DFT results

## bare, unpassivated (100) TiN, C atom (bonded to 2 H and 2 C; one of 4 alike) of intact adsorbed HexSH, coverage 0.86 per nm²
PBEsol ΔSCF on r²SCAN+rVV10 geometries results
remark: its lab check passed, but had no case like this; the hole is probably overscreened in this small cell
E_B(C 1s) (E_F = 0, calibrated to one experimental line): 286.17 eV

## gaseous Ga(NEtMe)3, name: tris(ethylmethylamido)gallium
ωB97X-D3(BJ) results
length of the shortest bond between central Ga and ligand N: 1.825 Å
maximum centre-to-ligand Ga–N distance: 1.837 Å
smallest angle subtended at gallium by two bonded nitrogen atoms: 117 °
largest ∠N–Ga–N: 123 °

## OH-terminated α-cristobalite SiO2(101), 4.9 single SiOH/nm², reaction Hf-O-H* + AlMe3 → Hf-O-AlMe2* + CH4 (next cycle's ligand exchange; following O-H* + HfCl4 → O-HfCl3* + HCl and then O-HfCl3* + H2O → O-HfCl2(OH)* + HCl and then O-HfCl2(OH)* + H2O → O-HfCl(OH)2* + HCl and then O-HfCl(OH)2* + H2O → O-Hf(OH)3* + HCl; the grafted Hf is bonded to one O and one OH of the surface), 1.63 nm² cell
transition-state theory on HSE06-D3(BJ)//r²SCAN+rVV10 results
remark: r2SCAN+rVV10 missed its lab check on barriers
lg(k/s⁻¹), adsorbed state → TS, at 100 °C: 5.1
lg(k/s⁻¹), adsorbed state → TS, at 200 °C: 6.7
lg(k/s⁻¹), adsorbed state → TS, at 300 °C: 7.8
lg(k/s⁻¹), adsorbed state → TS, at 400 °C: 8.6

## amorphous Ga-Zn oxide (Ga:Zn = 1:5), Zn atom (bonded to 4 O; 4.00 Å from the defect) at interstitial H (charge -1; as H on metal; nearest metals Zn at 1.7 Å, Zn at 2.0 Å, Zn at 2.2 Å, Zn at 3.0 Å and Ga at 3.2 Å)
LAK on r²SCAN geometries results
remark: such values missed their lab check; a learned potential made the glass; usually not the lowest form at this charge
⁶⁷Zn quadrupolar coupling constant C_Q: -18.1 MHz

## a-In–Ga–Zn–O with cation ratio In:Ga:Zn = 2:1:1, O atom (bonded to 2 In and 1 Ga; 2.94 Å from the defect) at an O vacancy holding one H (charge +1; as H on metal; the missing O was bonded to 4 In; nearest metals In at 2.0 Å, In at 2.3 Å, In at 2.5 Å, In at 2.7 Å and In at 3.6 Å)
DFT (r2SCAN) results
remark: not checked against measurements; a learned potential made the glass; without the cell's charged background, about 0.2 eV higher per unit of positive charge; with the core hole its sign may differ
initial-state oxygen 1s core-electron binding energy minus its mean value in the film without defects: -0.03 eV
initial-state ΔBE(O 1s) vs. the same atom without the defect: -0.02 eV

## amorphous Al2O3 surface at a coverage of 7.2 OH per nm², C atom (bonded to H, 2 C and Ru; one of 5 alike) of intact adsorbed RuCpEt(CO)2, coverage 0.90 per nm²
HSE06 ΔSCF on r²SCAN+rVV10 geometries results
remark: not checked against measurements; one small patch, and a learned potential made the glass; the surface is metastable, as it has a lower form
core-level C 1s binding-energy shift (relative to C bonded to H, 2 C and Ru in gaseous RuCpEt(CO)2): -0.50 eV

## aqueous cleavage of the Si-N bond of Si(NH2)3-NH2 (a cluster model of silicon nitride) by NH2OH (by its O), 3 further explicit waters, etchant at 1 mol/L, associative path
ωB97M-V/SMD//B3LYP-D4 results
remark: this method missed its lab check; ωB97M-V's Si-N barriers are far below those from measured etch rates
gas-phase electronic component of the free-energy barrier at 25 °C: 30.7 kJ/mol
continuum solvation contribution to the Gibbs energy of activation at 25 °C: -22.5 kJ/mol
zero-point correction to the Gibbs free energy barrier at 25 °C: 5.0 kJ/mol
thermal enthalpy term ΔH‡_therm of the Gibbs energy of activation at 25 °C: 0.1 kJ/mol
entropy correction (-TΔS) to the Gibbs activation energy at 25 °C: 50.0 kJ/mol

## H-terminated Si(110) with one H per top-layer Si atom, reaction Si-H* + HfCl4 → Si-HfCl3* + HCl (ligand exchange on a hydrogen-ended surface), 1.25 nm² cell
rev-vdW-DF2//r²SCAN+rVV10 results
remark: not checked against measurements
transition-state energy relative to the adsorbed state: 2.06 eV
E_TS − E(separated reactants): 1.71 eV
reverse barrier height with respect to the products in their adsorbed state: 0.35 eV
overall energy barrier including desorption (largest rise from any state to a later one): 2.06 eV

## P on the Ru site at the coincidence interface between RuAl(110) and Ta-terminated TaN(0001) in the WC structure, substituting for Ru 1.1 Å from the interface plane, one solute atom per 1.51 nm², matched at 6:10 surface cells, rotated by 24.7°, TaN strained by 1.6% and -0.5%
DFT (r2SCAN) results
remark: not checked against measurements; an idealized interface, with no sites tried inside the TaN; a lower, rearranged form isn't counted
segregation energy relative to a substitutional site in bulk RuAl (negative = favorable segregation): -0.69 eV

## polar orthorhombic ZrO2 (space group 29) with cation-site Sc at 18.8% and compensating O vacancies on 4.69% of the O sublattice, stress-free, one quasi-random Zr26Sc6O61 cell, uniform polarization reversal through the tetragonal structure
DFT (r2SCAN) results
remark: the same calculation in r2SCAN+rVV10 missed its lab check; a more distorted form of the stress-free polar phase is lower; real films switch at far lower fields
intrinsic coercive field from the maximum slope of the switching path, forward: 4.1 MV/cm
ideal coercive field from the steepest point of the switching energy profile, backward: 2.9 MV/cm

## clean Si(001)-(2×1) with one Sn atom in the nearest equivalent top-layer site not bonded to the reaction site, reaction GeH4(g) → GeH3* + H* (dissociative adsorption) at the two atoms of one dimer (bare Si and bare Si), 2.36 nm² cell
r²SCAN+rVV10 results
ZPE(TS) − ZPE(adsorbed state): -0.03 eV
ΔE_ZPE of the TS with respect to the separated reactants: 0.00 eV
ZPE contribution to the adsorption energy of the precursor state before reaction: 0.03 eV
ZPE contribution to the overall reaction energy, from the separated reactants to the product: 0.06 eV

## the gas-phase dissociative electron attachment e⁻ + RuHCl2 → RuCl2⁻ + H
B2GP-PLYP-D3(BJ)//ωB97X-D3(BJ) results
remark: not checked against measurements
thermodynamic threshold energy at 0 K: -0.45 eV

## hexagonal niobium silicide (NbSi2) (P6_222, no. 180), interstitial Si
r²SCAN + transition-state theory with r²SCAN vibrations results
remark: this method missed its lab check on diffusion in compounds
log10(D_defect,c / cm² s⁻¹) at 300 °C: -6.7

## reaction ring-C6* → chain-C6* on Al/Sc-terminated Al3Sc(111), chain-C6: a chain of bare carbon atoms, ring-C6: a ring of bare carbon atoms
RPBE//rev-vdW-DF2 results
remark: not checked against measurements
reaction energy with each species adsorbed separately: 0.48 eV

## pair of neutral Fe and Se atoms in vacuum, lowest electronic state found, head-on collision, by centre-of-mass energy
scalar-relativistic Hartree-Fock results
remark: not checked against measurements
minimum approach distance at an energy of 1 eV: 1.872 Å
minimum approach distance at an energy of 3 eV: 1.754 Å
minimum approach distance at an energy of 10 eV: 1.533 Å
minimum approach distance at an energy of 30 eV: 1.293 Å
minimum approach distance at an energy of 100 eV: 1.020 Å
minimum approach distance at an energy of 300 eV: 0.792 Å

## a-InGaZnO4 cooled at a rate of 3 × 10¹² K/s, O atom (bonded to 1 In, 1 Ga and 1 Zn; to 2 In, 1 Ga and 1 Zn without the defect; 2.66 Å from the defect) at an O vacancy (charge 0; the missing O was bonded to 1 In, 1 Ga and 2 Zn; nearest metals Zn at 1.4 Å, Zn at 1.7 Å, In at 2.3 Å, Ga at 2.7 Å and Ga at 3.1 Å)
HSE06 on r²SCAN geometries results
remark: such values missed their lab check; a learned potential made the glass; includes a lasting rearrangement of the glass; the sign means little, as η is near 1
¹⁷O quadrupolar coupling constant C_Q: -4.94 MHz